- triclinic ordered H2Al0.5In0.5Cl5 [#1]: LDA (remark: doubtful: it includes the strain energy of another functional's geometry) mixing enthalpy with respect to P1 H2AlCl5 and P1 H2InCl5 -1.073 meV atom⁻¹
- trigonal SnGeSi10 [#156], Si-site As (site 9 of 10), site fraction 1/40: r2SCAN lattice parameter a 3.932 Å, c 19.25 Å, average bond length at the dopant site (4 nearest neighbors) 2.483 Å, relative variation of the volume per atom 0.230 %